DFT results

1. Al4PAs3 [#38]: WC hole mass (harmonic mean over directions) 0.249 m_e
2. Mn5P3 [I4/mcm]: r2SCAN meta-GGA bulk modulus 137 GPa
3. Ga3Al3P4Sb2 [P3m1]: HSE06 hybrid DFT elastic Debye temperature 389.6 K
4. vanadium molybdenum chromium nitride (V2MoCrN4) [#187]: vdW-DF3-opt1 density of states within about 0.2 eV of the Fermi level 0.486 states/eV per atom
5. Cd2SnGeAs4 [#39]: PET-OMat-S (machine-learned potential) volume 28.2 Å³/atom
6. double perovskite Sr2AlTaO6 [Fm-3m]: SevenNet-0+D3(BJ) (machine-learned potential) volume 11.9 Å³/atom
7. lithium selenide (Li2Se) [#224]: M11 calculated smallest direct gap 8.064 eV
8. lithium indium nickel fluoride (Li2InNiF8) [#65], under an applied pressure of 6 GPa: r2SCAN meta-GGA volume 10.3 Å³/atom
9. Mn-Pt-Pd-Ni compound Mn2PtPdNi2 [#123]: v2-sregTM magnetic moment 1.61 μB/atom
10. Zr-Rh-Au compound ZrRhAu [#107]: revTPSS density of states within about 0.2 eV of the Fermi level 0.652 states/eV per atom, mean Fermi velocity 2.940 10⁵ m/s
11. SnS2O8 [#12]: r2SCAN+rVV10 lattice constant a 9.673 Å, lattice constant b 6.244 Å, lattice constant c 4.711 Å, density 3.697 g/cm³, mean distance to the nearest neighbour 1.528 Å, β of the conventional cell 101.1 °
12. Nb [Im-3m], -1.6% biaxial strain in the (110) plane: optB88-vdW calculated band gap 0.00 eV [lab value: unstrained Nb (Im-3m): band gap 0 eV (a metal, no gap)]